First-principles data

| Formula | Space group | Functional | Incompressibility [GPa] |
|---|---|---|---|
| Hg4Se3Te | R3m | PBEsol | 48 |